First-principles data

Calculations on Sb6S2Se2Te5 (C2/m) with HSE06+D3(BJ) yield a calculated energy band gap of 0.5 eV.
Calculations on YPd5S (P4/mmm) with r2SCAN meta-GGA yield a D(E) averaged from about 0.2 eV below to about 0.2 eV above EF of 0.485 states/eV per atom.